Simulation summary

Crystal & Space group & System & Functional & Remark & Result \\
\hline
Sn$_{4}$PdPt & P4/mmm & - & r2SCAN meta-GGA & - & theoretical E$_{g}$ 0.00 eV \\
Sn$_{2}$AgTe$_{3}$ & Immm & - & AM05 & - & electronic density of states near the Fermi level (within about 0.2 eV) 0.397 states/eV per atom \\
Sc$_{2}$CaB$_{2}$O$_{7}$ & R32 & at a pressure of 2 GPa & EV93 & - & mean high-frequency relative permittivity 2.764; long-wavelength refractive index n$_{∞}$ averaged over polarisation directions 1.663; birefringence n$_{∥}$ − n$_{⊥}$ relative to the optic axis 0.014 \\
AuSeH & P$\bar{1}$ & - & rVV10 & - & volume per atom 21.4 Å³ per atom \\
W3Rh5 & Amm2 & at 1.5 GPa & HSE06 hybrid DFT & - & electronic density of states near the Fermi level (within about 0.2 eV) 0.580 states/eV per atom \\
Al$_{2}$VNb$_{5}$ & I4/mmm & - & PET-OMat-S (machine-learned potential) & - & compression modulus 150 GPa \\
AlInSc$_{2}$N$_{4}$ & Pm & uniaxial strain ∥ [010]: -1% & DFT-LDA & - & theoretical E$_{g}$ 1.89 eV \\
AuCuAl2O4 & P-6m2 & on the lattice of AuCuGa2O4 & r2SCAN meta-GGA & - & average nearest-neighbour interatomic distance 1.960 angstrom; mean bond length between the Al site and its 6 nearest neighbours 1.967 angstrom \\
PbNa$_{2}$GeTe$_{3}$Se & Cm & - & r2SCAN meta-GGA & - & mean nearest-neighbour (NN) separation for selenium 2.363 angstrom; mean nearest-neighbour (NN) separation for tellurium 2.605 angstrom \\
InScY$_{2}$N$_{4}$ & Pmmm & - & MACE-MPA-0 (machine-learned potential) & - & lowest optical-branch frequency at the BZ center (negative for an imaginary mode) -98.00 cm-1 \\
Ir$_{7}$Zr & Fm$\bar{3}$m & - & OFR2 & - & electronic density of states near the Fermi level (within about 0.2 eV) 0.734 states/eV per atom \\
Sn$_{3}$Cu$_{2}$Sc & P6/mmm & - & DFT-LDA & - & lowest optical-branch frequency at the BZ center (negative for an imaginary mode) -78.10 cm-1 \\
ZnCu$_{2}$GeTe$_{3}$S & Cm & uniaxial strain ∥ [010]: +3.6% & PET-OMAD-S (machine-learned potential) & without LO-TO splitting & highest phonon wavenumber at q = 0 (without LO–TO splitting) 302 cm-1 \\
AlGa$_{2}$N$_{2}$As & P3m1 & - & DFT (PBEsol) & - & intrinsic resistivity at 300 K 62.4 μΩ·cm \\
Zn8SeTe7 & P3m1 & -3% biaxial strain in the (10-10) plane & HSE06 hybrid DFT & - & volume per atom 27.3 Å³ per atom \\
Zn2SeSF2 & P1 & - & r2SCAN meta-GGA & - & static dielectric constant κ 5.7 \\
Ba$_{5}$SSe$_{4}$ & Immm & uniaxial strain ∥ [010]: +2.4% & PET-OMat-S (machine-learned potential) & - & volume per atom 37.2 Å³ per atom \\
InSc$_{3}$BN$_{5}$ & Imm2 & - & r2SCAN+SOC & - & formation energy from the elements -0.90 eV/atom \\
Au$_{2}$KCs$_{3}$AsP & Pm & +2% (001) biaxial strain & DFT (PBEsol) & - & volume per atom 33.4 Å³ per atom \\
BiCoSe & Pmn2$_{1}$ & in the CoBiTe lattice & PET-OMat-S (machine-learned potential) & - & lowest optical-branch frequency at the BZ center (negative for an imaginary mode) 67.77 cm-1 \\
Bi$_{2}$BaTe$_{4}$ & R$\bar{3}$m & - & DD-RSH-CAM & - & theoretical E$_{g}$^dir 1.001 eV \\
CuP & Cmcm & in the RuP lattice & DFT (PBEsol) & doubtful & Fermi velocity averaged over the Fermi surface 6.922 10⁵ m/s \\
VF$_{5}$ (vanadium(V) fluoride) & Cc & at a pressure of 2 GPa & r2SCAN+D3(BJ) & doubtful: two programs disagree under rVV10 & a-axis lattice constant 7.192 angstrom; b-axis length 5.834 angstrom; shortest F–neighbor distance in the first coordination shell 1.698 angstrom; (V − V$_{0}$)/V$_{0}$ -10.22 % \\
MnCo2Ga3 & P4/mmm & -2.4% biaxial strain in the (110) plane & DFT (PBEsol) & - & volume per atom 11.5 Å³ per atom \\